Simulation summary

Task: estimate the HSE06//r²SCAN+rVV10 result for a single F adatom on bare GaAs(110) (remark: the same calculation in r2SCAN+rVV10 missed its lab check on barriers; the program warned about an electronic state).
Answer: ΔE_hop, easy direction 1.055 eV

Task: estimate the HSE06 result for Ni at the La position in hexagonal La2O3 (charge -2, spin 1/2, about C1 symmetry, nucleus: O with 1 Ni at 1.94 Å and 3 La at 2.37 to 2.43 Å, 1.94 Å from the atom with the most spin, mean of 2 alike).
Answer: principal component of A(¹⁷O) with the smallest absolute value -0.28 MHz, ¹⁷O A-tensor eigenvalue of intermediate magnitude -2.14 MHz, largest-magnitude principal value of the ¹⁷O hyperfine tensor -9.13 MHz and core-polarisation term of the isotropic ¹⁷O HFCC 0.10 MHz

Q: What does r²SCAN+rVV10 give for polar orthorhombic (Pca21) Hf0.5Zr0.5O2 with Ti on 12.5% of the cation sites (clamped to the polar phase's (111) plane at +2% biaxial strain, in its own lowest orientation, one quasi-random Hf14Zr14Ti4O64 cell) (remark: not checked against measurements)?
A: The short lattice constant of the pseudocubic cell is 5.027 Å, the second-longest pseudocubic lattice parameter is 5.068 Å and the longest pseudocubic lattice constant is 5.312 Å.

Q: What does HSE06 give for a defect pair of C at the N position and Ga at the Al position in w-AlN (charge 0, spin 1/2, about C1 symmetry, nucleus: Al with 3 N at 1.87 to 1.89 Å and 1 C at 2.04 Å, 2.04 Å from the atom with the most spin) (remark: the isotropic part lacks core polarization)?
A: The smallest-magnitude principal value of the ²⁷Al hyperfine tensor is 36.1 MHz, the aluminum-27 A-tensor principal value ranked second by magnitude is 36.6 MHz and the aluminum-27 A-tensor principal value with the largest magnitude is 93.1 MHz.

Task: estimate the HSE06-D3(BJ)//r²SCAN+rVV10 result for the reaction O-SiHMe2* + H2O → O-SiMe2(OH)* + H2 (co-reactant's ligand exchange; following O-H* + SiH2Me2 → O-SiHMe2* + H2; the grafted Si is bonded to one O of the surface) on (101) surface of α-cristobalite SiO2 with 4.9 Q³ silanols per nm² (1.63 nm² cell).
Answer: vacuum-aligned lowest empty level of the slab after reaction and purge of any gaseous product -1.21 eV

Q: What does LDA on rescaled PBEsol geometries give for the [0-11]-oriented step edge, as found on vicinal surfaces inclined toward (100), on the (211) face of W [Im-3m] (unreconstructed, one layer high, from the vicinal (411) surface with terraces 4.6 Å wide) (remark: such dipoles came out smaller than the few measured ones)?
A: The step dipole moment per repeat unit (positive when it reduces the work function) is 0.151 D.

Task: estimate the PBEsol ΔSCF on HSE06 geometries result for an O atom (bonded to 3 Al at 1.76 to 2.04 Å; 2.1 Å from the defect's centre; 3.1 Å into the amorphous Al2O3 from the interface at the Ga face (0001) of Al0.25Ga0.75N) at an O vacancy (charge +2; 3.6 Å into the amorphous Al2O3 from the interface at the Ga face (0001) of Al0.25Ga0.75N) in a stack of Al2O3/Al0.25Ga0.75N(0001) stack (remark: atoms' shifts narrowly missed their lab check; one small model of the interface; the glass has partly ordered; includes a wider rearrangement of the stack).
Answer: O 1s CLS vs. mean BE inside defect-free a-Al2O3 0.38 eV, O 1s initial-state shift with respect to the average binding energy in the interior of the amorphous Al2O3 without the defect 0.47 eV and core-hole screening part of the oxygen 1s XPS peak shift from the mean position inside the defect-free amorphous Al2O3 layer -0.09 eV

Q: What does ωB97M-V/SMD//B3LYP-D4 give for H2O2/HCl-mediated oxidation of the Ge-Ge bond of GeH(OH)2-GeH3 (cluster model for Ge) in water (3 further explicit waters, etchant at 1 mol/L, its parts already together, multistep oxidation) (remark: this method missed its lab check)?
A: The ΔG of the reactant complex vs. separated reactants (25 °C) is 6.2 kJ/mol, the G_rel of the 1st TS (Ge–O formation with 2-fold H transfer, 25 °C, separated reactants as reference) is 61.7 kJ/mol, the Gibbs free energy change for forming the intermediate adduct from the separated reactants at 25 °C is 28.5 kJ/mol and the free energy of the product complex with respect to the isolated reactants at 25 °C is -373.9 kJ/mol.

Task: estimate the rev-vdW-DF2 result for the antiparallel AbbA CbbC stacking of bilayer GaSe-prototype InTe (sites lettered from the bottom, anions in capitals) (remark: not checked against measurements).
Answer: valence band edge Ev relative to the vacuum above the top surface -5.208 eV and conduction band edge with respect to the vacuum level above the slab -4.345 eV

Task: estimate the TASK on r²SCAN geometries result for MgZnO2 (Pmc2₁) with Ce replacing 3.12% of the Mg atoms, a dopant density of 6.6×10²⁰ cm⁻³ (ordered alloy, periodic array of neutral dopants, at the undoped r2SCAN lattice, no spin-orbit coupling) (remark: not checked against measurements).
Answer: ΔE on doping, lowest split VBM level (minority spin) -0.035 eV, spectral weight of the lowest-lying minority-spin level derived from the valence-band edge 31 %, ΔE_VBM (doped − undoped, 2nd-lowest sublevel, minority spin) 0.006 eV and host VBM character of the second-lowest VBM-derived minority-spin level 59 %

Q: What does transition-state theory on HSE06-D3(BJ)//r²SCAN+rVV10 with a CCSD(T) cluster correction give for the etch step (*N)SiCl3 + HF(g) → *NH + SiCl3F(g) (HF breaking the last Si-N back bond; once the site has reacted with 2 HCl) on β-Si3N4(0001) with 6.0 Cl and 6.0 NH per nm² (1.50 nm² cell) (remark: r2SCAN+rVV10 missed its lab check on barriers; a higher saddle may lie on the way; includes the strain of a crowded layer)?
A: The log10 of the reaction rate per free site in s⁻¹ from the gas phase at 1 Torr and 25 °C is -11.2, the log10 of the reaction rate per free site in s⁻¹ from the gas phase at 1 Torr and 250 °C is -5.5, the log10 of the reaction rate per free site in s⁻¹ from the gas phase at 1 Torr and 600 °C is -2.3 and the decadic logarithm of the barrier-crossing rate constant in s⁻¹ from the adsorbed state at 25 °C is -3.9.

Task: estimate the r²SCAN+rVV10 result for perovskite SrZrO3 with 1 Zr replaced by Ta and 1 O by N in a supercell of 8 formula units (lowest arrangement found, stress-free, space group P1, pseudocubic axes a ≤ b ≤ c) (remark: this method missed its lab check; the cell is polar, so this may be a frozen ferroelectric's response).
Answer: ω_soft (E ∥ a) 212 cm^-1, soft-mode wavenumber along b 202 cm^-1, soft TO mode frequency for E ∥ c 222 cm^-1, Δε_soft/ε_ion along a 0.20, b-axis soft-mode contribution normalized to the b-axis ionic dielectric constant 0.15 and ratio of the soft-mode dielectric strength to the ionic permittivity along c 0.11